Simulation summary

- CH3OH* → CH3* + OH* on C6H6-precovered Mo(110) (1.7 C6H6/nm²), slab area 1.75 × 10⁻¹⁴ cm² per cell: rev-vdW-DF2 (remark: not checked against measurements) reaction energy (each species adsorbed separately) -1.87 eV
- m-zirconium dioxide, Ar at an interstitial site: HSE06 (remark: this charge state isn't settled) distance from the Ar atom to its nearest neighbour, Zr (charge +4) 2.56 Å
- F-covered amorphous SiO2 (4.1 F atoms/nm²), etch step (*O)SiF3 + Cl2(g) → *OCl + SiClF3(g) (Cl2 breaking the last Si-O back bond; once the site has reacted with 1 HF), four-coordinate silicon site, initial bond distances 1.56, 1.56 and 1.57 Å to fluorine and 1.60 Å to oxygen, 1.45 nm² cell: HSE06-D3(BJ)//r2SCAN+rVV10 with a CCSD(T) cluster correction (remark: not checked against measurements; one patch of a glass that a learned potential made; one site of one small amorphous model; the surface is metastable, as it has a lower form) adsorption energy before reaction (negative if bound) -0.19 eV, reaction energy (from the separated reactants to the separated products) 1.53 eV, reaction energy (from the separated reactants to the adsorbed products, before desorption) 1.17 eV, desorption energy of the gaseous product 0.36 eV
- a-Si2N2O, reaction Si-N + HCl → Si-Cl + H-N of one molecule with one Si-N bond, one site selected as typical, initial bond length 1.76 Å, attacked Si linked to 1 O and 3 N, leaving-group N to 3 Si at 134° and 139° to the bond being broken: transition-state theory on r2SCAN+rVV10 (remark: not checked against measurements; a learned potential made the glass; no tunnelling or back reaction) log10 of the prefactor in s⁻¹ (including the zero-point term, 25 °C) 14.0, log10 of the rate constant in s⁻¹ (once the molecule is beside the bond, 400 °C) 9.1, log10 of the rate per bond in s⁻¹ (in equilibrium with the gas at 1 bar, 400 °C) -16.8, log10 of the prefactor in s⁻¹ (including the zero-point term, 400 °C) 13.6, log10 of the rate constant in s⁻¹ (once the molecule is beside the bond, 900 °C) 11.0, log10 of the rate per bond in s⁻¹ (in equilibrium with the gas at 1 bar, 900 °C) -7.4
- otherwise H-terminated C(111) diamond surface, reaction NH2* → NH* + H* (decomposition of an adsorbed fragment; the group's H moves to a surface C atom that is two bonds from its site) at two neighbouring top atoms (C-NH2 and bare C), simulation box cross-sectional area: 0.88 nm2: transition-state theory on rev-vdW-DF2//r2SCAN+rVV10 (remark: r2SCAN+rVV10 missed its lab check on barriers) log10 of the rate constant of crossing the barrier in s⁻¹ (700 °C) 7.4, log10 of the rate constant of crossing the barrier in s⁻¹ (900 °C) 8.4, log10 of the rate constant of crossing the barrier in s⁻¹ (1100 °C) 9.0
- a parallel bilayer of GaSe-type AlSe in AbbA AbbA stacking, sites lettered from the bottom, anions in capitals: rev-vdW-DF2 (remark: not checked against measurements; sensitive to the choice of valence shells) energy relative to AbbA BccB stacking 64.83 meV per unit cell, interlayer spacing between the facing atomic planes 3.865 Å
- fluorinated m-HfO2(-111) slab with 18.3 F atoms per nm² of surface, surface Hf atom (bonded to 3 O and 4 F, and to O of the adsorbate; 2.1 Å below the adsorbate-free surface's top heavy atom) beside intact adsorbed acetone, coverage 0.76 × 10¹⁴ cm⁻²: r2SCAN ΔSCF on r2SCAN+rVV10 geometries (remark: its lab check passed, but had no case like this; the surface is metastable, as it has a lower form; its calibration, in a metal, may not carry over; a bond of the surface opens; less sure for a transition metal in a compound) core-level Hf 4f7/2 binding energy (from the vacuum level of the adsorbate-free surface, calibrated to one measured line) 24.78 eV
- reaction Sc(acac)3(g) + SiH2Cl2(g) → ScSi(s) + 9/4 CH3C(O)CHCCH2(g) + 15/4 CO(g) + 15/4 H2(g) + 2 HCl(g), acac: acetylacetonate: r2SCAN+rVV10//rev-vdW-DF2 (remark: this method missed its lab check, putting depositions too far uphill) electronic reaction energy 17.61 eV, reaction free energy with each gas at 1 bar (200 °C) 9.33 eV, reaction free energy with each gas at 1 bar (300 °C) 7.87 eV, reaction free energy with each gas at 1 bar (400 °C) 6.42 eV
- gaseous GeCl3(O2CH), name: trichloro(formato)germane: binary-encounter-Bethe (BEB) theory on G0W0 levels//ωB97X-D3(BJ) (remark: not checked against measurements) total electron-impact ionization cross section at 12 eV 0.0201 Å², total electron-impact ionization cross section at 15 eV 1.53 Å², total electron-impact ionization cross section at 20 eV 5.35 Å², total electron-impact ionization cross section at 30 eV 11.0 Å², total electron-impact ionization cross section at 50 eV 15.9 Å², total electron-impact ionization cross section at 70 eV 17.1 Å²
- HF-induced splitting of In(OH)2(H2O)-NHIn(OH)2(H2O) (InN model cluster) at its In–N bond under aqueous conditions, 3 additional explicit waters, etchant concentration 1 mol/L, via initial coordination of the entering group to the metal: PBE0-D3(BJ)/SMD//B3LYP-D4 (remark: this method missed its lab check; the change with temperature is unreliable; the metal has fewer neighbors than in many solids, so may react far more easily than its film; the metal may hold too few waters; ωB97M-V's barriers on metals are below measured ones; forms with a further bridge, which can be much lower, were left out) log10 of the Eyring rate per bond in s⁻¹ (80 °C, 1 mol/L of etchant) 4.9
- the reaction Ru(tmm)(CO)3* + O* → Ru(CO)3* + CH2C(CH2)CH2O* on Ru(10-11), tmm: trimethylenemethane: RPBE//rev-vdW-DF2 (remark: only an estimate, as no saddle converged) activation barrier from the separately adsorbed reactants 1.84 eV
- α-aluminum oxide, Al-site Hf next to O-site F, charge +1, spin 1/2, about C1 symmetry, nucleus: Al with 5 O at 1.77 to 2.03 Å, 2.8 Å from the atom with the most spin: DD-PBE0 on HSE06 geometries (remark: the sign means little, as η is near 1) quadrupole coupling eQVzz/h of ²⁷Al 5.91 MHz
- the aqueous cleavage of the Si-O bond of Si(OH)3-OHf(OH)3 (a cluster model of a silicate of Hf) by H3PO4, 3 further explicit waters, etchant at 1 mol/L, associative path: ωB97M-V/C-PCM//B3LYP-D4 (remark: this method missed its lab check; the metal has fewer neighbors than in many solids, so may react far more easily than its film; the metal may hold too few waters; forms with a further bridge, which can be much lower, were left out) Gibbs energy barrier at 25 °C (largest rise from the reactants or any minimum reached first) 83.7 kJ/mol, log10 of the Eyring rate per bond in s⁻¹ (25 °C, 1 mol/L of etchant) -1.9
- H interstitial close to the Ge(001)/Al2O3 interface, Al2O3 on the lower Ge(001) face, interface 2, 6.8 Å into the Ge, bonded to 2 Ge for q = +1, to 1 Ge for q = -1: HSE06 (remark: one site in one model) net spin moment (charge state +1) 0.00 μB, length of the H atom's shortest bond, to Ge (charge state +1) 1.665 Å, intrinsic atomic orbital (IAO) charge of the H atom (charge state +1) -0.10 e
- SiH4 adsorbed on Si-terminated tetragonal MoSi2(112) precovered with 2.4 (CH3)3CN per nm², 1.65 nm² cell: optB88-vdW//rev-vdW-DF2 (remark: the same calculation in rev-vdW-DF2 missed its lab check on clean surfaces; the clean surface's cell may differ in width) change in adsorption energy from the clean surface (positive if weaker) -0.08 eV
- Sn(NMe2)4 adsorbed on bare hexagonal La2O3(0001), coverage 0.83 per nm², intact: r2SCAN+rVV10 net Bader charge on the adsorbate -0.09 e, vacuum level shift on adsorption -0.18 eV
- 2H-MoSe2 (P63/mmc), Sc on Mo's site: HSE06 distance from the Sc atom to its nearest neighbour, Se (charge 0) 2.60 Å, displacement of the Sc atom from the lattice site (charge 0) 0.01 Å, distance from the Sc atom to its nearest neighbour, Se (charge -1) 2.59 Å, displacement of the Sc atom from the lattice site (charge -1) 0.02 Å, distance from the Sc atom to its nearest neighbour, Se (charge -2) 2.60 Å, displacement of the Sc atom from the lattice site (charge -2) 0.02 Å
- amorphous InGaZnO4 (cooled at 3 K/ps), O atom (neighbours Zn at 1.96 Å (which has 5 O), Zn at 1.99 Å (4 O), Zn at 2.00 Å (4 O), In at 2.21 Å (6 O)), defect-free, quenched sample 6: r2SCAN ΔSCF (remark: not checked against measurements; a learned potential made the glass) core-level O 1s binding-energy shift (relative to its element's mean in the defect-free film) -0.37 eV
- MoP (P-6m2), free-standing 3.02 nm thick (0001) film, 19 atomic layers, both faces Mo-terminated, with 5.5 H atoms/nm² adsorbed in an ordered layer on the top face, 300 K, current along [1-100]: PBEsol on rescaled r2SCAN geometries (remark: not checked against measurements) ballistic conductance per width 22.7 G₀/nm, ballistic conductance per cross-sectional area 0.585 ×10¹⁵ S/m², ratio to the bulk's ballistic conductance per area 0.944, ratio to the bulk's conductivity (at the same constant relaxation time) 0.633, ratio to the clean film's ballistic conductance (along the same crystal direction) 0.932
- niobium nitride (Fm-3m, #225), sheared along [1-10] on the (110) plane with hydrostatic pressure held at 4 GPa, remaining stresses relaxed, stress and strain referenced to the hydrostatically compressed crystal: r²SCAN (remark: in r2SCAN the structure is unstable, or nearly so, even before it's strained) volume change (at 1.4% shear strain) 0.0 %, volume change (at 3.5% shear strain) 0.2 %, volume change (at 7% shear strain) 0.8 %, volume change (at 10.5% shear strain) 1.7 %, volume change (at 14% shear strain) 3.0 %, volume change (at 17.5% shear strain) 4.4 %
- gaseous Rh(MeCp), name: (methylcyclopentadienyl)rhodium: binary-encounter-Bethe (BEB) theory on G0W0 levels//ωB97X-D3(BJ) (remark: not checked against measurements) total electron-impact ionization cross section at 8 eV 0.510 Å², total electron-impact ionization cross section at 10 eV 1.96 Å², total electron-impact ionization cross section at 12 eV 3.65 Å², total electron-impact ionization cross section at 15 eV 6.62 Å², total electron-impact ionization cross section at 20 eV 11.6 Å², total electron-impact ionization cross section at 30 eV 18.2 Å²
- an extra C atom in amorphous Ti47N33O20, mean over cells, no tunneling: r2SCAN + harmonic transition-state theory (remark: not checked against measurements; a site's energy may be too low, if the glass itself settled; a most stable site has a host atom moved to another place, and a lower one may have been missed; an unconverged hop may be higher; the chain of hops may not join up in DFT; for H in metallic glasses such barriers are mostly above the measured ones; a learned potential made the glass; may be off by several orders of magnitude) log10 of the diffusivity in m²/s (25 °C) -85.9, log10 of the diffusivity in m²/s (100 °C) -70.0, log10 of the diffusivity in m²/s (400 °C) -41.8
- zinc-blende gallium antimonide (F-43m, #216), Ga-site Fe, 1 × 10^20 defects per cm^3, each with charge -1 and 4 unpaired electrons, no phonon scattering by free carriers: r2SCAN + T-matrix and Boltzmann transport (remark: this method missed its lab check on dopants that give free carriers; the defect's scattering is probably a little low; leaves out scattering by the defect's spin or reorientation) lattice thermal conductivity at 300 K (free paths limited by boundaries to 20 nm) 3.98 W/(m K), lattice thermal conductivity at 300 K (free paths limited by boundaries to 100 nm) 8.39 W/(m K), lattice thermal conductivity at 300 K (free paths limited by boundaries to 1000 nm) 15.9 W/(m K)
- gas-phase proton-transfer reaction WH(O)2Cl + H2 → WH2(O)2 + HCl: ωB97X-D3(BJ) W-Cl distance (reacting bond in the first reactant) 2.26 Å, W-Cl Mayer bond order (reacting bond in the first reactant) 1.08, Hirshfeld charge on the W in the first reactant 0.77 e, H-H distance (reacting bond in the second reactant) 0.76 Å, H-H Mayer bond order (reacting bond in the second reactant) 1.00
- Si(001)-2×1 with adsorbed H on all spectator sites, band of the antisymmetric Si-H stretch of SiH3 bonded to Si (mixed with the antisymmetric Si-H stretch of SiH3 bonded to C; one mode per cell) at the reacting site after the step Si2H6(g) → SiH3* + SiH3* (at the two atoms of one dimer (bare Si and bare C)), computational cell 2.4 nm² in area: rev-vdW-DF2 (remark: not checked against measurements; the product may have lower forms) infrared intensity (per cell, field normal to the surface) 1.2 km/mol
- GaSb (F-43m) with 6.25% of the Ga atoms replaced by Cd (1.1×10²¹ cm⁻³), periodic doping, neutral charge state, lattice vectors held at pristine r2SCAN+rVV10 values, SOC off: TASK on r2SCAN geometries (remark: not checked against measurements) dopant scattering potential for holes (rms matrix element times cell volume, between states 0.73 Å⁻¹ apart and 0.32 eV from the band edge) 110 eV Å³
- gas-phase proton-transfer reaction MoO2(NH2)Cl + NH3 → MoO2(NH2)2 + HCl: CCSD(T)//ωB97X-D3(BJ) (remark: the same calculation in ωB97M-V missed its lab check on transition metals' reaction enthalpies) reaction enthalpy at 298 K 63.0 kJ/mol
- gaseous P(NH2)(OtBu)2, name: aminobis(tert-butoxy)phosphine: PBE0-D3(BJ)//ωB97X-D3(BJ) (remark: not checked against measurements) vertical ionization energy 8.09 eV, adiabatic ionization energy 7.10 eV
- CoSi (P213), free-standing 0.62 nm thick (110) film, 12 atomic layers, both faces Si-terminated and cut 0.58 Å above the next Co/Si layer, with 3.7 Cl atoms/nm² adsorbed in an ordered layer on the top face: RPBE on rescaled r2SCAN geometries (remark: functionals differ widely on its moments) largest atomic magnetic moment 0.46 μB, lowest atomic magnetic moment (negative if opposed to the largest) -0.01 μB, net sum of the atomic magnetic moments (per 17-atom cell) 1.47 μB
- β-Si3N4(0001) surface with 6.0 NH2 and 6.0 NH groups per nm², C atom (in a molecule with no bond to the surface; bonded to 3 H and C; one of 3 alike) of intact adsorbed tBuCOOH, coverage 0.67 × 10¹⁴ cm⁻²: PBEsol ΔSCF on r2SCAN+rVV10 geometries (remark: not checked against measurements) core-level C 1s binding-energy shift (relative to C bonded to 3 H and C in gaseous tBuCOOH, a mean over 3 such atoms) -1.80 eV
- aqueous cleavage of the Si-C bond of SiH-CH2 at a corner of the cage Si4(CH2)6, whose other corners bear H (a cluster model of SiC) by acid hydrolysis with H3O⁺, dissociative route in 1 M etchant with 3 extra explicit solvent waters: r2SCAN-D4/SMD//B3LYP-D4 (remark: this method missed its lab check; in ωB97M-V/SMD it lies below a neighboring minimum, so is no barrier from that side; probably too high, as the hydronium must stay beside the bond) Gibbs energy of the second transition state relative to the separated reactants (Si-C breaks, 25 °C) 163.6 kJ/mol
- bixbyite In2O3 (Ia-3), Rh on In's site, charge +1, spin 1/2, on the In site with 6 O at a mean 2.18 Å, about Ci symmetry, nucleus: In with 6 O at 2.11 to 2.29 Å, 3.34 Å from the atom with the most spin, mean of 2 alike: PBEsol on HSE06 geometries (remark: the isotropic part lacks core polarization) isotropic ¹¹⁵In hyperfine coupling a 112 MHz, axial ¹¹⁵In hyperfine coupling b (A∥ = a + 2b) 7.36 MHz